## HfSSe (P21/m), sheet, 1 layer
optB88-vdW results
ionization potential: 6.1 eV

## rhombohedral In2CTe (R3m), (11-20) facet, 7.9 Å thick
PBEsol+D3(BJ) results
ionization potential: 4.8 eV

## MgSiO3, (100)-oriented film, about 10 Å thick, orientation given in the ordered crystal's axes, with tin in place of the outermost silicon
vdW-DF2 results
ionization potential: 6.7 eV

## Bi2InSbS2Te4 (Pm), sheet, 2 layers
DFT-LDA results
remark: doubtful
ionization potential: 5.1 eV

## monoclinic Hf2N2O (C2/m), (100) facet, 4.4 Å thick
PBE0+D3(BJ) results
ionization potential: 5.7 eV

## zincblende SiC, (110) facet, H-passivated thin film, t = 4.6 Å
DFT (PBEsol) results
ionization potential: 5.2 eV

## polar orthorhombic ZrO2, (010) facet, 15.2 Å thick
DFT-LDA results
ionization potential: 7.2 eV

## rhombohedral PbSnSeTe (R3m), (11-20) facet, 4.5 Å thick
DFT-LDA results
ionization potential: 4.9 eV